Simulation summary

Ni5Al3Ge2 in Cmcm / r2SCAN / L* (CIELAB colour) 73 / CIELAB red-green coordinate a* 1 / CIELAB b* 3 / CIE 1976 a,b chroma 3